Calculated properties

compound, symmetry, system, method, remark, result, experiment
Ag₂BiF₈Sb, I4/mmm, -, PET-MAD-S 1.6 (machine-learned potential), doubtful: the cell and its end members may not have kept one structure, mixing enthalpy with respect to P4/mmm AgBiF₄ and P4/mmm AgSbF₄ 1.212 meV per atom, -
Sc6InGaAl4N12, Cm, -, MACE-MPA-0 (machine-learned potential), -, shear sound speed (polycrystalline) 3.748 km s⁻¹; elastic Debye temperature θD 532.3 K, -
In₂Rh, Fm-3m, "(111) surface, d_slab = 7.2 Å", DFT-r2SCAN, -, work function 4.2 eV, -
Ni₄O₈Sr, R-3m, -, mBEEF, -, "near-Fermi-level density of states (DOS, window half-width ≈ 0.4 eV) 0.477 states/eV per atom; spin polarization near the Fermi level 48.54 %; largest local magnetic moment (spin contribution) 1.446 μB", -
aragonite CCaO₃, Pnma, "(001) surface, d_slab = 4.0 Å", HISS, -, theoretical electronic band gap 6.3 eV, -
BCo₆Hf₂, Fm-3m, "(111) surface, d_slab = 12.9 Å", PBEsol+DMFT, -, maximum long-time d-shell magnetic moment in the paramagnetic phase 0.538 μB; largest unscreened (instantaneous) d-shell local moment 1.491 μB; effective mass enhancement 1.786, -
Co₄Ni₂TaTi, Pmm2, -, DFT-r2SCAN, doubtful, "near-Fermi-level density of states (DOS, window half-width ≈ 0.4 eV) 0.506 states/eV per atom; spin polarization near the Fermi level -80.52 %; largest local magnetic moment (spin contribution) 1.170 μB", -
Hg6ZnSe3Te4, Cm, "neutral Se interstitial, 42-atom cell, from the pure elements", DFT-HSE06, doubtful: it includes the strain energy of another functional's geometry, formation enthalpy 1.2 eV, -
PdSe₄Sn, -, "neutral Sn monovacancy (V_{Sn}) in a sheet, periodic cell with 36 atoms", DFT-HSE06, -, conduction band minimum below the vacuum level 4.9 eV, -
CaLaS₂, P4/mmm, "(110) surface, d_slab = 17.2 Å", DFT-HSE06, -, "near-Fermi-level density of states (DOS, window half-width ≈ 0.2 eV) 0.247 states/eV per atom", -
Al₆Ni₅Pt, P4/mmm, "neutral Al monovacancy (V_{Al}) (site 2 of 3), pure-element reservoirs, 48-atom supercell", DFT-HSE06, doubtful: it includes the strain energy of another functional's geometry, formation enthalpy 2.0 eV, -
Ba₂InPt₄Sn, P-3m1, "neutral Sn-on-Pt antisite defect (Sn_{Pt}) (next to 3 Pt and 3 Sn), periodic cell with 32 atoms", MVS, -, "near-Fermi-level density of states (DOS, window half-width ≈ 0.4 eV) 0.425 states/eV per atom", -
Hf4ZrC5, I4/mmm, "neutral H interstitial, 50-atom cell", DFT-r2SCAN, -, maximum host-atom displacement Δr_max 0.093 Å, -
CaCuGaPd, R3m, "(11-20) surface, d_slab = 8.6 Å", DFT-r2SCAN, doubtful, "near-Fermi-level density of states (DOS, window half-width ≈ 0.2 eV) 0.450 states/eV per atom", -
Al₂Se₃, Imm2, -, GW (G0W0 from r2SCAN), -, theoretical electronic band gap 2.7 eV, "Al2Se3 (wurtzite, P63mc): band gap = 3.1 eV (298 K)"
PSSc₄Se₂, P2/m, "S-site I (I_{S}), sublattice concentration 1/4", DFT-HSE06, -, substitution energy 3.6 eV, -
CdHgV2O6, P1, -, r2SCAN+D3(BJ), doubtful: the cell and its end members may not have kept one structure, mixing enthalpy with respect to P-1 HgVO₃ and P-1 CdVO₃ -38.47 meV per atom, -
Ge₃MgSr, Cmcm, -, PET-MAD-S 1.6 (machine-learned potential), -, bulk modulus 46 GPa, -
CuIn2PSe2, I-4m2, "(100) surface, 8.2 Å film", HSE12, -, conduction band minimum below the vacuum level 4.2 eV, -
MgSSeZn, R3m, "(11-20) surface, d_slab = 4.0 Å", DFT-r2SCAN, -, surface formation energy 0.5 J/m^2, -
Mo₈TaW₃, Immm, "(001) surface, d_slab = 9.4 Å", MS-B86bl, -, "near-Fermi-level density of states (DOS, window half-width ≈ 0.2 eV) 0.952 states/eV per atom", -
BaIn₂Y, P4/mmm, "Ba-site Ca (Ca_{Ba}), sublattice concentration 1/8", DFT-HSE06, -, substitution energy 0.3 eV, -
Pd₃W, Pmmn, "(100) surface, d_slab = 4.5 Å", MS-PBEl, doubtful: it includes the strain energy of another functional's geometry, surface formation energy 1.8 J/m^2, -
ZrTaC2, P3m1, "neutral C vacancy (site 3 of 6), 36-atom cell", DFT-r2SCAN, -, average displacement of first-nearest-neighbor atoms away from the defect site 0.120 Å; maximum host-atom displacement Δr_max 0.159 Å, -
NiRu, P3m1, -, DFT-HSE06, -, "near-Fermi-level density of states (DOS, window half-width ≈ 0.2 eV) 0.664 states/eV per atom", -
CuAgBiO3, Pc, -, DFT-PBEsol, -, bulk modulus 76 GPa, -
F₆NiSr, R-3m, "(11-20) surface, d_slab = 10.7 Å", HISS, doubtful: it includes the strain energy of another functional's geometry, surface formation energy 0.2 J/m^2, -
BaCo₂Ga₅, Immm, "(100) surface, d_slab = 8.1 Å", DFT-r2SCAN, -, surface formation energy 1.1 J/m^2, -
Fe₃Pt, I4/mmm, "(100) surface, d_slab = 5.5 Å", MEAM (force field), -, surface formation energy 2.7 J/m^2, -
Ca2PtAuN, P4/mmm, -, DFT-r2SCAN, -, cell parameter a 4.989 Å; unit-cell parameter c 3.859 Å, -
IrP₂, P2₁/c, "(010) surface, d_slab = 11.6 Å", HISS, doubtful: it includes the strain energy of another functional's geometry, surface formation energy 2.1 J/m^2, -
As₃Cd₂KMg₂, R-3m, "neutral As monovacancy (V_{As}) (4-fold site), periodic cell with 32 atoms", DFT-HSE06, doubtful, total magnetic moment per cell 0.500 μB; largest local magnetic moment (spin contribution) 0.044 μB, -